According to r2SCAN+SOC, free carriers (electrons) in Ba2Nb2O7 (#36) has a (S²σ/τ)_max at T = 300 K of 5.9 ×10¹⁰ W/(m K² s), a (S²σ/τ)_max at T = 600 K of 15 ×10¹⁰ W/(m K² s) and a (S²σ/τ)_max at T = 900 K of 23 ×10¹⁰ W/(m K² s).

According to HSE06+SOC, hole transport in Sr4N2S (#63) has a (S²σ/τ)_max at T = 300 K of 6.0 ×10¹⁰ W/(m K² s), a (S²σ/τ)_max at T = 600 K of 14 ×10¹⁰ W/(m K² s) and a (S²σ/τ)_max at T = 900 K of 19 ×10¹⁰ W/(m K² s).

At the r2SCAN+SOC level, free carriers (electrons) in potassium aluminium tetrafluoride (KAlF4) (#123) shows a (S²σ/τ)_max at T = 300 K of 3.1 ×10¹⁰ W/(m K² s), a (S²σ/τ)_max at T = 600 K of 8.8 ×10¹⁰ W/(m K² s) and a (S²σ/τ)_max at T = 900 K of 16 ×10¹⁰ W/(m K² s).

At the HSE06+SOC level, free carriers (electrons) in Mg4Te3S (#25) shows a (S²σ/τ)_max at T = 300 K of 2.0 ×10¹⁰ W/(m K² s), a (S²σ/τ)_max at T = 600 K of 6.0 ×10¹⁰ W/(m K² s) and a (S²σ/τ)_max at T = 900 K of 13 ×10¹⁰ W/(m K² s).